Calculated properties

Crystal; Functional; Shortest C–Rh bond length between adsorbate and surface [angstrom]; Largest C-C bond length inside the adsorbate [angstrom]
CCHCCCHCHCC/Rh(100); rev-vdW-DF2; 1.98; 1.45